crystal, space group, case, theory, mean outward shift of the defect site's first shell of neighbours [Å], largest shift of a host atom [Å]
Sc3Ni7B2, C2/m, "neutral vacant Sc site (16-fold site), periodic cell with 36 atoms", r2SCAN, -0.054, 0.566